DFT results

WC predicts that B2 SnTe has a density of states within about 0.2 eV of the Fermi level of 0.699 states/eV per atom and a mean Fermi velocity of 8.123 10⁵ m/s.
DFT-PBEsol predicts that Fe5Tl (space group P4/mmm, No. 123) (remark: doubtful) has a density of states within about 0.2 eV of the Fermi level of 1.069 states/eV per atom, a magnetocrystalline anisotropy (positive for an easy axis) of -0.057 meV/atom and a magnetocrystalline anisotropy per volume (positive for an easy axis) of -0.714 MJ/m³.